With r²SCAN+SOC, we obtain for the ytterbium aluminum chloride YbAl<sub>2</sub>Cl<sub>8</sub> (I4<sub>1</sub>/acd) a spin-orbit-induced spin splitting in the valence band of 0.00 meV, a valence-band spin-splitting strength α<sub>v</sub> of 0.00 eV Å, a spin-splitting energy ΔE (CB) of 0.00 meV and a spin-splitting coefficient α<sub>CB</sub> of 0.00 eV Å.
With r²SCAN+SOC, we obtain for BaSbF7 (P21/c) a spin-orbit-induced spin splitting in the valence band of 0.00 meV, a valence-band spin-splitting strength α<sub>v</sub> of 0.00 eV Å, a spin-splitting energy ΔE (CB) of 0.00 meV and a spin-splitting coefficient α<sub>CB</sub> of 0.00 eV Å.
Calculations on olivine-type CaMgGeO<sub>4</sub> with r²SCAN+SOC yield a spin-orbit-induced spin splitting in the valence band of 0.00 meV, a valence-band spin-splitting strength α<sub>v</sub> of 0.00 eV Å, a spin-splitting energy ΔE (CB) of 0.00 meV and a spin-splitting coefficient α<sub>CB</sub> of 0.00 eV Å.
With r²SCAN+SOC, we obtain for ZnBeS2 (R3m) a spin-orbit-induced spin splitting in the valence band of 0.00 meV and a spin-splitting energy ΔE (CB) of 0.00 meV.
Calculations on C<sub>18</sub>H<sub>38</sub>N<sub>4</sub>O<sub>7</sub> (C2) with r²SCAN+SOC yield a spin-orbit-induced spin splitting in the valence band of 0.00 meV and a spin-splitting energy ΔE (CB) of 0.00 meV.
With r²SCAN+SOC, we obtain for KBaBP<sub>2</sub>O<sub>8</sub> (Cc) a spin-orbit-induced spin splitting in the valence band of 9 meV and a spin-splitting energy ΔE (CB) of 0.00 meV.
Calculations on BaSrYNbO<sub>6</sub> (P-1) with r²SCAN+SOC yield a spin-orbit-induced spin splitting in the valence band of 0.00 meV, a valence-band spin-splitting strength α<sub>v</sub> of 0.00 eV Å, a spin-splitting energy ΔE (CB) of 0.00 meV and a spin-splitting coefficient α<sub>CB</sub> of 0.00 eV Å.
With r²SCAN+SOC, we obtain for Lu2O2S (P-3m1) a spin-orbit-induced spin splitting in the valence band of 0.00 meV, a valence-band spin-splitting strength α<sub>v</sub> of 0.00 eV Å, a spin-splitting energy ΔE (CB) of 0.00 meV and a spin-splitting coefficient α<sub>CB</sub> of 0.00 eV Å.
With r²SCAN+SOC, we obtain for cesium strontium iodide (CsSrI<sub>3</sub>) (Cmcm) a spin-orbit-induced spin splitting in the valence band of 0.00 meV, a valence-band spin-splitting strength α<sub>v</sub> of 0.00 eV Å, a spin-splitting energy ΔE (CB) of 0.00 meV and a spin-splitting coefficient α<sub>CB</sub> of 0.00 eV Å.
With r²SCAN+SOC, we obtain for the silver gold aluminum telluride AgAuAl<sub>2</sub>Te<sub>4</sub> (I-42m) a spin-orbit-induced spin splitting in the valence band of 2 meV, a valence-band spin-splitting strength α<sub>v</sub> of 0.19 eV Å, a spin-splitting energy ΔE (CB) of 5 meV and a spin-splitting coefficient α<sub>CB</sub> of 0.46 eV Å.
Calculations on the barium calcium zirconium oxide Ba<sub>4</sub>CaZr<sub>5</sub>O<sub>15</sub> (P4/m) with r²SCAN+SOC yield a spin-orbit-induced spin splitting in the valence band of 0.00 meV, a valence-band spin-splitting strength α<sub>v</sub> of 0.00 eV Å, a conduction-band split-off energy of 0.080 eV, a spin-splitting energy ΔE (CB) of 0.00 meV and a spin-splitting coefficient α<sub>CB</sub> of 0.00 eV Å.
With r²SCAN+SOC, we obtain for the calcium lead fluoride Ca<sub>3</sub>PbF<sub>2</sub> (Cmcm) a spin-orbit-induced spin splitting in the valence band of 0.00 meV, a valence-band spin-splitting strength α<sub>v</sub> of 0.00 eV Å, a spin-splitting energy ΔE (CB) of 0.00 meV and a spin-splitting coefficient α<sub>CB</sub> of 0.00 eV Å.